Calculated properties

compound & symmetry & functional & enthalpy of formation [eV per atom] \\
\hline
CuMnTe$_{2}$ & #33 & DFT-r2SCAN & -0.28 \\